DFT results

Si-substituted In2O3 (Ia-3, 1.56% of In atoms replaced, dopant density 4.8×10²⁰ cm⁻³), periodically repeated neutral dopants, site with 6 O neighbors and point symmetry -3, r2SCAN lattice constants of the pristine host, no SOC by r2SCAN meta-GGA (remark: not checked against measurements; another form is close in energy, and other methods may prefer it) => Fermi level position above the conduction band edge of the undoped host in the rigid-band approximation (RBA) at the same electron count 0.845 eV, rigid-band density of states at the Fermi level of the undoped host at the same electron concentration 1.1e+21 per eV per cm³
reaction of Ti(OH)3-NH2 (a model cluster for the oxidized titanium nitride surface) with H2O2 in water that breaks the Ti–N bond without O–O cleavage, with 3 extra explicit water molecules and 1 M etchant, route where the new group first attaches to the metal by ωB97M-V/SMD//B3LYP-D4 (remark: this method missed its lab check; in ωB97M-V/SMD it lies below a neighboring minimum, so is no barrier from that side; includes the metal's uptake of water; the metal may hold too few waters) => Gibbs free energy of TS3 (H transfer) relative to the separated reactants at 25 °C -14.2 kJ/mol
AlN (0001) slab carrying 0.75 F per top Al, ligand transfer F* + Hacac → acac* + HF, which hands acac to a top Al atom (originally bonded to 3 N and 3 F), 1.33 nm² surface cell by RPBE//r²SCAN+rVV10 (remark: r2SCAN+rVV10 missed its lab check on barriers; a bond has opened before the start, over an unknown barrier; other bonds change too; the barrier may be largely the molecule's release from another site; the polar slab has an unscreened field; the product has a lower form) => largest cumulative energy rise from any state to a later one on the reaction and desorption pathway 1.16 eV
surface reaction Hf(NH3)Br3_ads → Hf(NH2)Br3_ads + H_ads on HfN(100), Hf/N termination by optB88-vdW//rev-vdW-DF2 (remark: the same calculation in rev-vdW-DF2 missed its lab check; the barrier may be too low, as DFT didn't follow the whole path) => forward barrier Ea,fwd, referenced to the adsorbed reactant 0.30 eV